{"formula": "F-terminated Si(100)-(2×1) (one F per dimer atom)", "case": "etch step F2(g) → F (on a further Si and a further Si) + F (on a further Si), with the surface's Si-Si parted (the first reaction of F2 near the Si-O back bond of (*O)2(*SiF)SiF; O inserted in two of its back bonds), simulation cell of 1.18 nm²", "xc": "r²SCAN+rVV10", "remark": "the saddle may be that of another motion", "change in outward dipole moment per cell from the initial surface to the transition state [e Å]": 0.04, "Hirshfeld charge at the saddle point on the Si atom taking part in the reaction [e]": 0.46}